Calculated properties

formula, space group, functional, result
TbNaP₄O₁₂, No. 14, r2SCAN, ⟨q_Bader⟩(Na) 0.91 e; ⟨q_Bader⟩(Tb) 2.39 e; ⟨q_Bader⟩(P) 3.88 e; ⟨q_Bader⟩(O) -1.57 e
Zr6Ru5Cu, Immm, r2SCAN, ⟨q_Bader⟩(Zr) 1.51 e; ⟨q_Bader⟩(Ru) -1.64 e; ⟨q_Bader⟩(Cu) -0.88 e
VFeRh14, P4/mmm, r2SCAN, ⟨q_Bader⟩(V) 1.29 e; ⟨q_Bader⟩(Fe) 0.78 e; ⟨q_Bader⟩(Rh) -0.15 e
ScBaS₂F, No. 123, r2SCAN, ⟨q_Bader⟩(Ba) 1.53 e; ⟨q_Bader⟩(Sc) 2.00 e; ⟨q_Bader⟩(S) -1.35 e; ⟨q_Bader⟩(F) -0.82 e
InZn₄Sc₅, No. 123, r2SCAN, ⟨q_Bader⟩(Sc) 1.42 e; ⟨q_Bader⟩(Zn) -1.44 e; ⟨q_Bader⟩(In) -1.32 e
Ga₂Ni₄Sr, No. 140, r2SCAN, ⟨q_Bader⟩(Sr) 1.31 e; ⟨q_Bader⟩(Ni) -0.37 e; ⟨q_Bader⟩(Ga) 0.08 e
Zn₃Ir₄Zr₂, No. 12, r2SCAN, ⟨q_Bader⟩(Zr) 1.76 e; ⟨q_Bader⟩(Ir) -1.09 e; ⟨q_Bader⟩(Zn) 0.29 e
SnRu₂Mg₂, No. 127, r2SCAN, ⟨q_Bader⟩(Mg) 1.57 e; ⟨q_Bader⟩(Ru) -1.50 e; ⟨q_Bader⟩(Sn) -0.13 e
CoNi2Be3, Cmmm, r2SCAN, ⟨q_Bader⟩(Co) -1.80 e; ⟨q_Bader⟩(Ni) -1.45 e; ⟨q_Bader⟩(Be) 1.57 e
Ni₁₄VMg, No. 123, r2SCAN, ⟨q_Bader⟩(Mg) 1.59 e; ⟨q_Bader⟩(V) 1.14 e; ⟨q_Bader⟩(Ni) -0.20 e
ReEuH₉, No. 63, r2SCAN, ⟨q_Bader⟩(Eu) 1.61 e; ⟨q_Bader⟩(Re) 1.22 e; ⟨q_Bader⟩(H) -0.31 e
Y₂AtBr₂, No. 12, r²SCAN+rVV10, ⟨q_Bader⟩(Y) 1.12 e; ⟨q_Bader⟩(At) -0.65 e; ⟨q_Bader⟩(Br) -0.79 e